Crystal & System & Functional & R(O-Si) in the transition-state geometry, new bond [Å] & R(H-Si) in the transition-state geometry, new bond [Å] & R(O-H) in the transition-state geometry, bond broken [Å] & ν_i(TS), lower bound [cm-1] \\
\hline
2×1-reconstructed 3C-SiC(001) surface, otherwise fully H-terminated & reaction H2O(g) → OH* + H* (dissociative adsorption) at the two atoms of one dimer (bare Si and bare Si), 1.52 nm² cell & r2SCAN+rVV10 & 1.80 & 2.02 & 1.18 & 1064 \\